DFT results

compound  space group  case  functional  remark  result
Li2Tl2STe2Se  C2, monoclinic  -  HSE06  -  average distance from Te to its 4 nearest neighbors 2.798 Å; average distance from Se to its 4 nearest neighbors 2.642 Å
ZnSiN2  R-3m, rhombohedral  -  PET-OMat-S (machine-learned potential)  -  G_Hill 78.25 GPa; E_VRH 210.0 GPa; elastic tensor component C11 484.8 GPa; elastic tensor component C12 139.9 GPa; elastic tensor component C13 98.09 GPa; elastic tensor component C33 370.9 GPa
Zr3N2  R-3m  at 3 GPa  r2SCAN+SOC  -  theoretical E_gap 0.00 eV
Ba2ZrS2Te2  I4/mmm  -  PBEsol  -  lowest optical phonon frequency at Γ (imaginary shown as negative) 49.56 1/cm
LiHg2BSe4  I-4  +1.5% biaxial strain in the (001) plane  PET-MAD-S 1.6 (machine-learned potential)  -  ΔE vs. the undeformed cell 2.240 meV/atom; average in-plane stress (tensile positive) 1.027 GPa
ZnSc2SeS3  Cm, monoclinic  -  PBEsol  -  lowest optical phonon frequency at Γ (imaginary shown as negative) 72.43 1/cm; average electronic part of the relative permittivity 5.861; orientationally averaged refractive index in the long-wavelength limit 2.421
Ta3Co4Rh  Cmmm, orthorhombic  -  PBEsol  doubtful: the cell and its end members may not have kept one structure  formation energy referenced to the Cmmm phases of Ta3Rh5 and Ta3Co5 7.313 meV/atom
Zn2Hg2Se2STe  Pm, monoclinic  -  HLE17  -  me* 0.09 m0
RbYIn2Br6  R3  -  PBEsol  -  harmonic mean of the directional hole effective masses 1.050 m0; G_Hill 2.53 GPa; E_VRH 7.14 GPa; elastic tensor component C11 20.61 GPa; elastic tensor component C12 17.53 GPa
ordered In0.4Al0.6As  I-4m2, tetragonal  on the lattice of Ga2Al3As5  r2SCAN  -  lowest optical phonon frequency at Γ (imaginary shown as negative) 37.25 1/cm; average electronic part of the relative permittivity 8.976; orientationally averaged refractive index in the long-wavelength limit 2.996
Nb4TiMo  P-3m1, trigonal  -  MACE-MPA-0 (machine-learned potential)  -  G_Hill 23.36 GPa; E_VRH 67.01 GPa; elastic tensor component C11 209.0 GPa; elastic tensor component C12 155.7 GPa; elastic tensor component C13 148.6 GPa; elastic tensor component C33 204.5 GPa
SrPbHg2O2S2  P3m1, trigonal  -  rev-vdW-DF2  -  atomic volume 22.7 Å³/atom